Calculated properties

We ran r²SCAN+rVV10 on glassy 45ZrO2–36HfO2–19MgO (mol%) (remark: a learned potential made the glass; this method failed its lab check; its conductivities tend to be low) and found that its harmonic (Allen-Feldman) thermal conductivity at 600 K is 1.08 W/(m·K).

When glassy 45.7Nb2O5–42.5TiO2–11.8Ga2O3 (mol%) is calculated with r²SCAN+rVV10 (remark: a learned potential made the glass; this method failed its lab check; its conductivities tend to be low), the harmonic (Allen-Feldman) thermal conductivity at 600 K is 1.00 W/(m·K).

When amorphous As31Si11Se31S27 is calculated with r²SCAN+rVV10 (remark: a learned potential made the glass; this method failed its lab check; its conductivities tend to be low), the harmonic (Allen-Feldman) thermal conductivity at 100 K is 0.127 W/(m·K), the harmonic (Allen-Feldman) thermal conductivity at 150 K is 0.136 W/(m·K), the harmonic (Allen-Feldman) thermal conductivity at 200 K is 0.140 W/(m·K), the harmonic (Allen-Feldman) thermal conductivity at 250 K is 0.143 W/(m·K), the harmonic (Allen-Feldman) thermal conductivity at 400 K is 0.146 W/(m·K) and the harmonic (Allen-Feldman) thermal conductivity at 500 K is 0.146 W/(m·K).

We ran r²SCAN+rVV10 on glassy C85H15 (density 2.180 g/cm³) (remark: a learned potential made the glass; this method failed its lab check; its conductivities tend to be low) and found that its harmonic (Allen-Feldman) thermal conductivity at 100 K is 0.417 W/(m·K), its harmonic (Allen-Feldman) thermal conductivity at 150 K is 0.739 W/(m·K), its harmonic (Allen-Feldman) thermal conductivity at 200 K is 1.05 W/(m·K), its harmonic (Allen-Feldman) thermal conductivity at 250 K is 1.33 W/(m·K), its harmonic (Allen-Feldman) thermal conductivity at 400 K is 1.92 W/(m·K) and its harmonic (Allen-Feldman) thermal conductivity at 500 K is 2.16 W/(m·K).

When glassy Ge48Te34Se18 is calculated with r²SCAN+rVV10 (remark: a learned potential made the glass; this method failed its lab check; its conductivities tend to be low), the harmonic (Allen-Feldman) thermal conductivity at 600 K is 0.171 W/(m·K).

We ran r²SCAN+rVV10 on glassy P10Se77S13 (remark: a learned potential made the glass; this method failed its lab check; its conductivities tend to be low) and found that its harmonic (Allen-Feldman) thermal conductivity at 600 K is 0.126 W/(m·K).

When glassy C74H26 (density 2.630 g/cm³) is calculated with r²SCAN+rVV10 (remark: a learned potential made the glass; the glass is under strong stress; this method failed its lab check; its conductivities tend to be low), the harmonic (Allen-Feldman) thermal conductivity at 100 K is 0.421 W/(m·K), the harmonic (Allen-Feldman) thermal conductivity at 150 K is 0.784 W/(m·K), the harmonic (Allen-Feldman) thermal conductivity at 200 K is 1.15 W/(m·K), the harmonic (Allen-Feldman) thermal conductivity at 250 K is 1.47 W/(m·K), the harmonic (Allen-Feldman) thermal conductivity at 400 K is 2.19 W/(m·K) and the harmonic (Allen-Feldman) thermal conductivity at 500 K is 2.48 W/(m·K).

We ran r²SCAN+rVV10 on glassy Si89N11 (density 2.247 g/cm³) (remark: a learned potential made the glass; this method failed its lab check; its conductivities tend to be low) and found that its harmonic (Allen-Feldman) thermal conductivity at 100 K is 0.439 W/(m·K), its harmonic (Allen-Feldman) thermal conductivity at 150 K is 0.580 W/(m·K), its harmonic (Allen-Feldman) thermal conductivity at 200 K is 0.658 W/(m·K), its harmonic (Allen-Feldman) thermal conductivity at 250 K is 0.705 W/(m·K), its harmonic (Allen-Feldman) thermal conductivity at 400 K is 0.765 W/(m·K) and its harmonic (Allen-Feldman) thermal conductivity at 500 K is 0.781 W/(m·K).

When glassy 27.4Ga2O3–43MgO–20.7In2O3–8.9SnO2 (mol%) is calculated with r²SCAN+rVV10 (remark: a learned potential made the glass; this method failed its lab check; its conductivities tend to be low), the harmonic (Allen-Feldman) thermal conductivity at 600 K is 0.967 W/(m·K).

When glassy Ge20Te50Se25S5 is calculated with r²SCAN+rVV10 (remark: a learned potential made the glass; this method failed its lab check; its conductivities tend to be low), the harmonic (Allen-Feldman) thermal conductivity at 100 K is 0.116 W/(m·K), the harmonic (Allen-Feldman) thermal conductivity at 150 K is 0.120 W/(m·K), the harmonic (Allen-Feldman) thermal conductivity at 200 K is 0.122 W/(m·K), the harmonic (Allen-Feldman) thermal conductivity at 250 K is 0.123 W/(m·K), the harmonic (Allen-Feldman) thermal conductivity at 400 K is 0.124 W/(m·K) and the harmonic (Allen-Feldman) thermal conductivity at 500 K is 0.124 W/(m·K).

We ran r²SCAN+rVV10 on glassy 73Nb2O5–27Bi2O3 (mol%) (remark: a learned potential made the glass; this method failed its lab check; its conductivities tend to be low) and found that its harmonic (Allen-Feldman) thermal conductivity at 100 K is 0.337 W/(m·K), its harmonic (Allen-Feldman) thermal conductivity at 150 K is 0.458 W/(m·K), its harmonic (Allen-Feldman) thermal conductivity at 200 K is 0.546 W/(m·K), its harmonic (Allen-Feldman) thermal conductivity at 250 K is 0.610 W/(m·K), its harmonic (Allen-Feldman) thermal conductivity at 400 K is 0.719 W/(m·K) and its harmonic (Allen-Feldman) thermal conductivity at 500 K is 0.754 W/(m·K).

We ran r²SCAN+rVV10 on glassy 36.2In2O3-21.3Ga2O3-42.5ZnO (mol%) (remark: a learned potential made the glass; this method failed its lab check; its conductivities tend to be low) and found that its harmonic (Allen-Feldman) thermal conductivity at 100 K is 0.459 W/(m·K), its harmonic (Allen-Feldman) thermal conductivity at 150 K is 0.597 W/(m·K), its harmonic (Allen-Feldman) thermal conductivity at 200 K is 0.689 W/(m·K), its harmonic (Allen-Feldman) thermal conductivity at 250 K is 0.752 W/(m·K), its harmonic (Allen-Feldman) thermal conductivity at 400 K is 0.846 W/(m·K) and its harmonic (Allen-Feldman) thermal conductivity at 500 K is 0.874 W/(m·K).

We ran r²SCAN+rVV10 on amorphous Si76La18Al6 oxynitride with 59% N (remark: a learned potential made the glass; this method failed its lab check; its conductivities tend to be low) and found that its harmonic (Allen-Feldman) thermal conductivity at 100 K is 0.361 W/(m·K), its harmonic (Allen-Feldman) thermal conductivity at 150 K is 0.550 W/(m·K), its harmonic (Allen-Feldman) thermal conductivity at 200 K is 0.694 W/(m·K), its harmonic (Allen-Feldman) thermal conductivity at 250 K is 0.802 W/(m·K), its harmonic (Allen-Feldman) thermal conductivity at 400 K is 0.995 W/(m·K) and its harmonic (Allen-Feldman) thermal conductivity at 500 K is 1.06 W/(m·K).

When glassy 22.7In2O3-41.7SnO2-35.6ZnO (mol%) is calculated with r²SCAN+rVV10 (remark: a learned potential made the glass; this method failed its lab check; its conductivities tend to be low), the harmonic (Allen-Feldman) thermal conductivity at 100 K is 0.444 W/(m·K), the harmonic (Allen-Feldman) thermal conductivity at 150 K is 0.583 W/(m·K), the harmonic (Allen-Feldman) thermal conductivity at 200 K is 0.680 W/(m·K), the harmonic (Allen-Feldman) thermal conductivity at 250 K is 0.747 W/(m·K), the harmonic (Allen-Feldman) thermal conductivity at 400 K is 0.849 W/(m·K) and the harmonic (Allen-Feldman) thermal conductivity at 500 K is 0.879 W/(m·K).

We ran r²SCAN+rVV10 on glassy Sb35Ge26Se39 (remark: a learned potential made the glass; this method failed its lab check; its conductivities tend to be low) and found that its harmonic (Allen-Feldman) thermal conductivity at 100 K is 0.148 W/(m·K), its harmonic (Allen-Feldman) thermal conductivity at 150 K is 0.155 W/(m·K), its harmonic (Allen-Feldman) thermal conductivity at 200 K is 0.158 W/(m·K), its harmonic (Allen-Feldman) thermal conductivity at 250 K is 0.160 W/(m·K), its harmonic (Allen-Feldman) thermal conductivity at 400 K is 0.161 W/(m·K) and its harmonic (Allen-Feldman) thermal conductivity at 500 K is 0.162 W/(m·K).

When glassy 59HfO2-31TiO2-10SiO2 (mol%) is calculated with r²SCAN+rVV10 (remark: a learned potential made the glass; this method failed its lab check; its conductivities tend to be low), the harmonic (Allen-Feldman) thermal conductivity at 100 K is 0.372 W/(m·K), the harmonic (Allen-Feldman) thermal conductivity at 150 K is 0.531 W/(m·K), the harmonic (Allen-Feldman) thermal conductivity at 200 K is 0.655 W/(m·K), the harmonic (Allen-Feldman) thermal conductivity at 250 K is 0.749 W/(m·K), the harmonic (Allen-Feldman) thermal conductivity at 400 K is 0.906 W/(m·K) and the harmonic (Allen-Feldman) thermal conductivity at 500 K is 0.957 W/(m·K).